DFT results

Zn at an Ta site in a-Ta39Al14N47, mean over sites / r²SCAN (remark: not checked against measurements; a learned potential made the glass; only 2 sites gave a value; sites were chosen for an easy hop of the host's atom) / E_bind to an adjacent Ta vacancy (> 0 for attraction) -0.06 eV / migration barrier into a neighboring Ta vacancy 0.24 eV / excess activation energy of vacancy-mediated hopping over Ta's own (hop barrier difference less vacancy binding) -1.72 eV
Be at an Ta site in a-TaB2, mean over sites / PBEsol on r²SCAN geometries (remark: not checked against measurements; a learned potential made the glass; some hops differ from the host atom's; only 2 sites gave a value; sites were chosen for an easy hop of the host's atom) / E_bind to an adjacent Ta vacancy (> 0 for attraction) -0.23 eV